1. O_i in amorphous InGaZnO₄, at a site where it rests at charge 0 as a peroxide ion, with O bonded to Ga at 2.00 Å, Zn at 2.28 Å, and O bonded to Ga at 1.93 Å, Zn at 2.14 Å, In at 2.43 Å: HSE06 (relaxed in HSE06) (remark: a learned potential made the glass; not checked against measurements, and a related check on crystals missed; the RPA puts such levels lower in energy; one site in one model; includes a lasting rearrangement of the glass) charge-state transition level (0/-2) under the CBM 0.86 eV
2. amorphous oxide of In and Zn in the atomic ratio 5:1, O atom (bonded to 3 In; 2.92 Å from the defect) (the lower in coupling of 2 such) at interstitial H (charge -1; as H on metal; nearest metals In at 1.8 Å, In at 2.6 Å, In at 2.7 Å, In at 3.0 Å and In at 3.1 Å): DFT-r2SCAN (remark: such values missed their lab check; a learned potential made the glass; usually not the lowest form at this charge) ¹⁷O QCC (C_Q) -4.34 MHz, electric-field-gradient (EFG) asymmetry η 0.41
3. bare tungsten(110), tetrakis(dimethylamido)hafnium adsorbed on a full inhibitor layer of methoxytrimethylsilane (bound by SiMe3(OMe) → SiC4H11O* + ½ H2; 2.7 per nm²), surface cell area 1.48 nm²: r2SCAN+rVV10 shortest Hf–H distance between the molecule and an inhibitor (Hf in the molecule, H in the inhibitor) 3.02 Å, vertical distance of the precursor's Hf above the undisturbed layer's highest heavy atom 2.7 Å, total Bader charge of the adsorbed molecule 0.00 e
4. bare Mo(110), tricarbonyl(trimethylenemethane)ruthenium adsorbed on a full inhibitor layer of butylphosphonic acid (bound by BuPO3H2 → PC4H10O3* + ½ H2; 5.9 per nm²), 1.54 nm² cell: rev-vdW-DF2//r2SCAN+rVV10 (remark: not checked against measurements) energy of molecular adsorption, with negative values meaning bound -0.27 eV
5. anatase-phase TiO₂ with 2 La substituted for Ti and 2 H inserted interstitially in a cell of 8 formula units, minimum-energy configuration among those examined, no residual stress, sp. gr. P1̄: HSE06 on r2SCAN+rVV10 geometries (remark: not checked against measurements; the anatase cell is partly reconstructed) theoretical band gap 4.17 eV
6. clean Si(001)-2×1 with +1.5% in-plane biaxial strain, reaction As (second layer) + Si (top layer) → As (top layer) + Si (second layer) (direct exchange between the top two layers; the two bonded atoms swap places directly, with no adatom or vacancy to help), 2.44 nm² supercell: r2SCAN+rVV10 (remark: a bare dimer is flat rather than buckled in some state; on this stretched face a flat dimer may be lower) ΔE_ZPE of the reaction 0.02 eV
7. cubic CoSi (cobalt monosilicide) [P2₁3, No. 198], substrate-free layer, 0.62 nm thick, parallel to the (110) plane, 12 atomic layers thick, Si termination on both surfaces, each cut 0.58 Å above the underlying Co/Si plane: RPBE on rescaled r2SCAN geometries (remark: functionals differ widely on its moments) Fermi-level DOS per atom 0.804 states/(eV atom)
8. HfO₂/SiO₂ (IL)/Si(001), mean line of the regular Si atoms inside the amorphous SiO2 on the channel's lower face in a stack: r2SCAN ΔSCF on HSE06 geometries (remark: one small model of the interface; the frozen core made Si's shifts 12% too large in test molecules; includes this model's interface dipole) Si 2p BE shift (reference: mean Si⁰ peak position inside the Si layer) 4.01 eV
9. Si in place of Hf at the head-to-tail 90° domain wall on (011) in polar orthorhombic (Pca21) Hf0.5Zr0.5O2, a twin that exchanges b and c, by the operation (a,c,b), cations ordered in planes that alternate along a, charge 0, defect at (0, 0, 0) of the non-polar parent's cell, one defect per 75 Å² of wall, wall moving with oxygen staying in its cation tetrahedron: r2SCAN on r2SCAN+rVV10 geometries (remark: not checked against measurements) domain-wall motion barrier without the defect, for the same wall area 0.054 eV
10. Si–O bond-breaking reaction of Si(OH)₂F-OSi(OH)₃ (SiO₂ cluster model) in water with NH₂OH as the O-nucleophile, 3 extra explicit H2O, [etchant] = 1 M, associative pathway: ωB97M-V/C-PCM//B3LYP-D4 (remark: this method missed its lab check; in ωB97M-V/SMD it lies below a neighboring minimum, so is no barrier from that side) Gibbs free energy of TS2 (3 H transfers) relative to the separated reactants at 25 °C 73.1 kJ/mol
11. amorphous In-Ga-Zn oxide (In:Ga:Zn = 2:1:1), Zn atom (bonded to 4 O; 2.69 Å from the defect) at interstitial H (charge -1; as H on metal; nearest metals Ga at 1.8 Å, In at 2.1 Å, Zn at 2.6 Å, Zn at 2.7 Å and In at 3.0 Å): DFT-r2SCAN (remark: not checked against measurements; a learned potential made the glass; usually not the lowest form at this charge; without the cell's charged background, about 0.2 eV higher per unit of positive charge; with the core hole its sign may differ) Zn 1s binding energy shift in the initial-state approximation, relative to the Zn mean in the pristine film 0.26 eV, Zn 1s BE shift (initial state only, same atom, defective minus pristine) 0.02 eV
12. gas-phase ion-pair formation e⁻ + In(allyl)3 → In(allyl)2⁺ + allyl⁻ + e⁻: B2GP-PLYP-D3(BJ)//ωB97X-D3(BJ) (remark: not checked against measurements) 0 K thermochemical threshold energy 7.40 eV
13. LaAu [Pnma], r2SCAN structure, axes b < c < a: r2SCAN + SOC + Boltzmann transport with a constant relaxation time (remark: the same calculation in r2SCAN missed its lab check on Hall coefficients for a constant mean free path; a component's sign depends on the scattering that is assumed) ordinary Hall coefficient R_0 at 295 K in a weak field parallel to a (negative for electron-like carriers) 5.64 ×10⁻¹⁰ m³/C, 295 K ordinary Hall coeff. (low field, B along b, − for electrons, + for holes) -4.79 ×10⁻¹⁰ m³/C, ordinary weak-field Hall coefficient at 295 K with the field along the c axis (negative for electron-like carriers) -9.91 ×10⁻¹⁰ m³/C, ordinary Hall effect (OHE) coefficient averaged over orientations at 295 K (weak field, negative for electrons) -3.02 ×10⁻¹⁰ m³/C
14. Ru(PhEt)(chd) adsorbed on Ru(10-15), PhEt: ethylbenzene, chd: 1,3-cyclohexadiene: rev-vdW-DF2 (remark: a bond is so stretched that an adsorbate may be little more than its pieces; some starts fell apart, so it may be short-lived) change in zero-point energy upon adsorption -0.17 eV, net QTAIM charge on the adsorbate -0.68 e, change in work function due to adsorption of one adsorbate per 1.69 nm² -0.96 eV, largest harmonic frequency of the adsorbed species 3092 cm⁻¹
15. amorphous multicomponent oxide with In, Ga and Zn cations in a mole ratio of 3:1:2, In atom (neighbours O at 2.09, 2.10, 2.13, 2.14 and 2.15 Å; nearest metal Ga at 3.30 Å; 5.22 Å from the defect) at an O vacancy (charge +1; the missing O was bonded to 1 In, 1 Ga and 2 Zn; nearest metals Zn at 2.1 Å, Zn at 2.1 Å, In at 2.5 Å, Ga at 2.9 Å and Ga at 3.2 Å): LAK on r2SCAN geometries (remark: not checked against measurements; a learned potential made the glass; it may ionize in a larger cell; the isotropic part lacks core polarization; this form is never the stable one in HSE06) isotropic hyperfine parameter a for In-115 164 MHz, smallest-magnitude eigenvalue of the In-115 hyperfine matrix 162 MHz, principal value of A(¹¹⁵In) with the second-largest magnitude 163 MHz, largest-magnitude principal value of the ¹¹⁵In hyperfine tensor 168 MHz
16. gas-phase dissociative ionization e⁻ + AsH2(tBu) → AsH(tBu) + H⁺ + 2 e⁻: CCSD(T)//ωB97X-D3(BJ) (remark: not checked against measurements) 0 K thermochemical threshold energy 16.72 eV
17. aqueous conversion of [Zr(NO3)(OH)3(H2O)2] (distorted octahedral, singlet, ligand bound by 1 O) to [Zr(NO3)(OH)3(H2O)3] (capped octahedral, singlet, ligand bound by 1 O), balanced by liquid water; ligand, in any protonation state: nitrate: LC-ωPBE-D3(BJ)/SMD//B3LYP-D4 with no outer waters (remark: not checked against measurements) standard Gibbs energy change at 25 °C 29.8 kJ/mol
18. bare copper(111), tricarbonyl(trimethylenemethane)ruthenium adsorbed on a full inhibitor layer of 1,3-dimethylimidazol-2-ylidene (bound by IMe → C5H7N2* + ½ H2; 3.4 per nm²), surface cell area 1.48 nm²: r2SCAN+rVV10 (remark: not checked against measurements) energy of molecular adsorption, with negative values meaning bound -0.48 eV
19. gas-phase dissociative ionization e⁻ + Zn(EtCp) → Zn⁺ + EtCp + 2 e⁻: ωB97M-V//ωB97X-D3(BJ) (remark: not checked against measurements) 0 K thermochemical threshold energy 9.98 eV
20. 3C-gallium phosphide, point defect V_{P}, charge +2, spin 1/2, about C3v symmetry, nucleus: Ga with 4 P at 2.35 to 2.39 Å, 3.66 Å from the atom with the most spin, mean of 3 alike: PBEsol on HSE06 geometries (remark: this charge is never the stable one; the isotropic part lacks core polarization) gallium-69 contact hyperfine constant 12.1 MHz, ⁶⁹Ga anisotropic hyperfine parameter b (A∥ = a + 2b) 1.43 MHz
21. isolated system of one neutral yttrium atom and one neutral gold atom, stationary Au atom bombarded by Y at the stated lab energy, classical treatment, repulsive wall only, lowest state found: scalar-relativistic r2SCAN (remark: not checked against measurements) −(1/N)(dE/dx)_n at E = 145 eV 320 eV Å², −(1/N)(dE/dx)_n at E = 435 eV 631 eV Å², −(1/N)(dE/dx)_n at E = 1451 eV 1230 eV Å², −(1/N)(dE/dx)_n at E = 4354 eV 2040 eV Å²
22. distorted cubic TaN(100) without adsorbates, N atom (in N2; bonded to N, and to Ta of the surface) of reacted N2O (split into N2 (on Ta) and O (on Ta)), surface coverage 0.65 nm⁻²: r2SCAN ΔSCF on r2SCAN+rVV10 geometries (remark: not checked against measurements; the thin slab distorts; the surface is metastable, as it has a lower form; the slab is probably too thin, so it may be 0.4 eV off; other products may be lower) N 1s binding energy shift relative to N bonded to N in gas-phase N₂O, after adding the work function of the adsorbate-free surface -5.03 eV, ΔBE_initial(N 1s) vs N bonded to N in gas-phase N₂O (adsorbate-free surface WF added) 0.25 eV, final-state part of ΔBE(N 1s) vs. N bonded to N in N₂O(g) (work function Φ of the adsorbate-free surface added) -5.28 eV
23. monoclinic hafnium oxide, point defect Br_{O}, substitutional on Wyckoff letter e (multiplicity 4), CN(Hf) = 3, CN(O) = 1, overall mean neighbour distance 2.19 Å: r2SCAN with HSE06 band edges (remark: a further charge may be stable; this method missed its lab check) most positive thermodynamically stable charge state 1 e, lowest stable charge state 0.00 e
24. PH₃(ads) → PH₂(ads) + H(ads) on IrAl(110) with mixed Al/Ir termination: harmonic transition-state theory on RPBE//rev-vdW-DF2 log10 of the forward rate constant in s⁻¹ at 200 °C 8.1, log10 of the forward rate constant in s⁻¹ at 300 °C 8.8, log10 of the forward rate constant in s⁻¹ at 400 °C 9.3, base-10 logarithm of the per-site reverse rate constant in s⁻¹ at 300 °C and unit coverages 2.3, log10 of the reaction probability per gas-surface collision at 300 °C 0.0
25. reaction TaH(Cp)* → TaH* + (Cp)* on Si-terminated TaSi2(10-12): r2SCAN+rVV10//rev-vdW-DF2 (remark: the same calculation in rev-vdW-DF2 missed its lab check) forward barrier E_a,fwd, referenced to the adsorbed reactant 3.20 eV
26. gas-phase reaction SnH → Sn + H: ωB97M(2)//PBE0-D3(BJ) (remark: spin-orbit coupling is treated only roughly) bond dissociation enthalpy at 298 K 234.2 kJ/mol
27. W(NtBu)2(NMe2)2 adsorbed on Si(110), with one H on each top Si atom, molecular adsorption, coverage 0.60 nm⁻²: r2SCAN+rVV10 net atoms-in-molecules (Bader) charge on the adsorbate -0.01 e, ΔE_vac on adsorption -0.20 eV
28. TiH(NH₂)F(ads) → TiH(NH₂)(ads) + F(ads) on TiN(100) with mixed N/Ti termination: harmonic transition-state theory on optB88-vdW//rev-vdW-DF2 (remark: the same calculation in rev-vdW-DF2 missed its lab check on barriers) log10 of the forward rate constant in s⁻¹ at 200 °C -4.1, log10 of the forward rate constant in s⁻¹ at 300 °C -1.2, log10 of the forward rate constant in s⁻¹ at 400 °C 0.8, base-10 logarithm of the per-site reverse rate constant in s⁻¹ at 300 °C and unit coverages 7.1
29. Ir on Ta's site in amorphous Ru50Ta50, mean over sites: PBEsol on r2SCAN geometries (remark: not checked against measurements; a learned potential made the glass; only 1 site gave a value; sites were chosen for an easy hop of the host's atom) binding energy to a neighboring Ta vacancy (positive = attractive) -0.02 eV
30. CH3C(CH)O adsorbed on Si-terminated CoSi2(111): r2SCAN+rVV10//rev-vdW-DF2 (remark: the same calculation in rev-vdW-DF2 missed its lab check) formation energy w.r.t. CH₄(g) + H₂O(g) + H₂(g) 2.41 eV
31. bare cobalt(0001), reaction C4H9S* → C4H9* + S* at a full inhibitor layer of butanethiol (bound by BuSH → C4H9S* + ½ H2; 6.1 per nm²), surface cell area 1.47 nm²: transition-state theory on r2SCAN+rVV10 (remark: this method missed its lab check on layers' densities and losses; other bonds change too; the product can fall back, so it assumes a further step that takes 1 s; the products may lie far above their lowest places) log₁₀ of the net reaction rate per surface site (s⁻¹) at 150 °C, side reactions ignored -10.5, log₁₀ of the net reaction rate per surface site (s⁻¹) at 250 °C, side reactions ignored -8.5, log₁₀ of the net reaction rate per surface site (s⁻¹) at 350 °C, side reactions ignored -7.1, log₁₀ of the net reaction rate per surface site (s⁻¹) at 450 °C, side reactions ignored -6.1
32. amorphous In-Ga-Zn oxide (In:Ga:Zn = 4:1:1), O atom (bonded to 4 In; 3.40 Å from the defect) at an O vacancy (charge 0; the missing O was bonded to 4 In; nearest metals In at 1.6 Å, In at 2.0 Å, In at 2.2 Å, In at 2.6 Å and Ga at 3.7 Å): LAK on r2SCAN geometries (remark: such values missed their lab check; a learned potential made the glass; it may ionize in a larger cell) ¹⁷O QCC (C_Q) -2.52 MHz